Simulation summary

Calculations on ordered AlAs0.4Sb0.6 (R-3m) (-3% biaxial (11-20) strain at constant perpendicular cell length) with PBEsol (remark: without LO-TO splitting) yield an ω_max(Γ) of 311 cm^-1.

Calculations on Al4GeSiO10 (Amm2) with r2SCAN yield a calculated min. direct gap of 5.253 eV.

Calculations on TaLi3S3Te (R3m) with LDA (remark: without LO-TO splitting) yield an ω_max(Γ) of 483 cm^-1.

Calculations on InZr7 (Fm-3m) with PBEsol (remark: doubtful) yield a λ of 1.237 and a mean free path of electrons at 300 K of 1.356 nm.

With PBEsol+D3(BJ), we obtain for Ga4TeS3 (P3m1) an elastic stiffness c44 of 14.73 GPa and a Hill-averaged Poisson ratio of 0.250.

Calculations on Zn3SnSSe3 (Pmm2) with vdW-DF3-opt2 yield a mean atomic volume of 25.0 A^3/atom.

Calculations on InFrO2 (I-42d) (uniaxial strain ∥ [100]: +2%, transverse dimensions constant) with PBEsol yield a strain energy of 2.552 meV atom⁻¹ and an axial stress under uniaxial loading (tensile positive) of 1.912 GPa.

With r2SCAN-L, we obtain for CuSrSi (P63/mmc) an enthalpy of formation of -0.38 eV per atom.

With PBEsol, we obtain for AlIn2Zr (I4/mmm) a mean atomic volume of 20.2 A^3/atom.

Calculations on FeIr4 (R-3m) with PET-OMat-S (machine-learned potential) yield an enthalpy of formation of -0.01 eV per atom.

With r2SCAN+rVV10, we obtain for ordered Ti0.5Hf0.5S2 (P-6m2) (remark: doubtful: the gap is so narrow that the bands may be crossed or inverted) a calculated bandgap energy of 0.08 eV.

Calculations on ordered Zn0.5Cd0.5O (P4/mmm) (uniaxial strain ∥ [001]: +3.6%, transverse dimensions constant) with r2SCAN+D4 yield a DOS near EF (about ±0.2 eV) of 0.053 states/eV per atom, a strain energy of 9.657 meV atom⁻¹ and an axial stress under uniaxial loading (tensile positive) of 7.326 GPa.